First-principles data

Zn_5 on clean ZrN(100) (lowest form found, unreacted with the surface) was studied in r2SCAN+rVV10 (remark: this method missed its lab check; a larger cell may hold a lower, longer shape; the program warned about an electronic state), where its energy required to detach a single atom from the cluster onto the bare surface as an isolated adatom equals 0.53 eV.